1. W interfacial diffusion along the coincidence boundary between Ir(111) and 3C-SiC(111) terminated by Si, 4:3 coincidence cell, rotation angle 30°, SiC strained by 1.9% and 1.9%: r2SCAN meta-GGA (remark: this method missed its lab check; an idealized interface) migration energy of the substitutional tungsten–iridium vacancy complex along [-101] 3.14 eV, migration energy of the substitutional tungsten–iridium vacancy complex along [1-21] 3.14 eV